Simulation summary

We ran HSE06 hybrid DFT on Ag3TeSe3Br (R3m) and found that its calculated band gap E$_g$ is 1.8 eV.
We ran DFT (PBEsol) on the (001) surface of monoclinic C2S (#15) (8.9 Å thick) and found that its surface formation energy is 0.7 J/m^2.